Simulation summary

4H-silicon carbide (space group P6₃mc, #186), Ga–S complex (Ga_Si–S_C), 4H polytype, charge 0, spin 1/2, on the hexagonal site of C and the hexagonal site of Si, about C1 symmetry, nucleus: Si with 4 C at 1.87 to 1.89 Å, 3.1 Å from the atom with the most spin
functional: HSE06
remark: may not be the lowest state of this charge; the cell is far too small for this state; sensitive to the k-mesh; rough, as it's sensitive to the k-mesh; the isotropic part lacks core polarization
²⁹Si Fermi contact term: -34.3 MHz
²⁹Si anisotropic HFCC A_aniso (A∥ = A_iso + 2A_aniso): -1.18 MHz

silicon, Au–Se complex (Au_Si–Se_Si), charge +1, spin 1, about C3v symmetry, nucleus: Si with 3 Si at 2.33 to 2.34 Å and 1 Au at 2.40 Å, 2.4 Å from the atom with the most spin, mean of 3 alike
functional: DD-PBE0 on HSE06 geometries
remark: the ground state is unsure; the isotropic part lacks core polarization
²⁹Si Fermi contact term: -38.9 MHz
²⁹Si anisotropic HFCC A_aniso (A∥ = A_iso + 2A_aniso): -14.1 MHz

beta-silicon nitride (space group P6₃/m, #176), Al–Hf complex (Al_Si–Hf_Si), charge 0, spin 1/2, about Cs symmetry, nucleus: Si with 4 N at 1.71 to 1.72 Å, 1.72 Å from the atom with the most spin
functional: r²SCAN on HSE06 geometries
remark: the isotropic part lacks core polarization
²⁹Si Fermi contact term: 23.7 MHz
²⁹Si anisotropic HFCC A_aniso (A∥ = A_iso + 2A_aniso): 0.33 MHz